Task: estimate the MS-B86bl result for the point defect Bi_Sn (site 2 of 2) in Sn2CdBeAs4 in I-4, No. 82 (1 in 8) (remark: doubtful: it includes the strain energy of another functional's geometry).
Answer: substitution energy E_sub 1.19 eV

Q: What does PBEsol give for Ir substituting for Co (site 2 of 3) in Co5Cu2Al7 in P4/mmm (10% Ir)?
A: The lattice constant a is 2.839 Å, the unit cell dimension c is 20.63 Å, the average distance from the dopant site to its 8 nearest neighbors is 2.517 Å and the volumetric strain based on volume per atom is 1.534 %.

Task: estimate the r2SCAN+SOC result for a neutral U-on-Fe antisite defect (site 2 of 2) in monoclinic UFe8Al4 in C2/m (simulation box of 26 atoms) (remark: doubtful).
Answer: density of states within about 0.4 eV of the Fermi energy 0.679 states/eV per atom, cell spin magnetic moment 22.27 μ_B, maximum local spin moment 2.586 μ_B and largest absolute orbital contribution to an atom's magnetic moment 0.853 μ_B

Task: estimate the r2SCAN result for a neutral H interstitial in CsK2ScP2O8 in P-3m1 (28-atom cell, from the pure elements).
Answer: defect formation enthalpy ΔH_f 2.98 eV

Q: What does r2SCAN give for a (010) slab of AgGaTe2 (silver gallium ditelluride) in P21/c, No. 14 (8.2 Å film)?
A: The VBM depth below vacuum is 5.38 eV.

Task: estimate the r2SCAN result for ZrHf2Mg(110) surface in P4mm, No. 99 (6.6 Å film).
Answer: density of states within about 0.2 eV of the Fermi energy 1.248 states/eV per atom

Q: What does LDA give for MoCoSi in Pnma?
A: The density of states within about 0.4 eV of the Fermi energy is 0.836 states/eV per atom.

Task: estimate the HSE06 result for N substituting for O (site 1 of 2) in Nb4O5 in P42/nmc (1 in 20).
Answer: substitution energy E_sub 2.97 eV

Task: estimate the WC result for θ-Ga2Cu(001) surface in P4/mmm, No. 123 (5.8 Å film) (remark: doubtful: it includes the strain energy of another functional's geometry).
Answer: surface formation energy 1.01 J m-2

Task: estimate the r2SCAN+D4 result for the point defect Cd_Zn (site 2 of 3) in Zn5Ba in Cmcm, No. 63 (1 in 20).
Answer: substitution energy E_sub 0.26 eV

Q: What does PBEsol give for the point defect Na_Zr in ordered Hf0.5Zr0.5Zn in P4/mmm, No. 123 (1 in 8) (remark: doubtful)?
A: The substitution energy E_sub is 1.84 eV.

Q: What does PBEsol give for LiGaS2 (lithium gallium disulfide) in I-42d, No. 122?
A: The enthalpy of formation is -1.04 eV/atom.